{"formula": "CsBa2Tl", "sg": "Fm-3m", "xc": "r2SCAN meta-GGA", "density [g/cm³]": 5.77, "energy above competing phases [meV/atom]": 154, "cohesive energy [eV/atom]": 1.86, "states at Fermi level [per eV per atom]": 0.29}